ordered Sr0.75Ca0.25CdBr4, sheet; MACE-MPA-0 (machine-learned potential); ΔE_mix vs. isostructural 2D CaCdBr4 and 2D SrCdBr4 1.171 meV per atom